compound  symmetry  functional  vibrationally corrected HSE06 volume V at T = 300 K [Å³/atom]  degree of cancellation of the positive part of the thermal expansion by negative-γ phonon modes at 300 K with the HSE06 hybrid functional [%]
ZnBe2S3  #44  first-order quasi-harmonic phonons in HSE06 (with r2SCAN's k-mesh correction)  16.18  2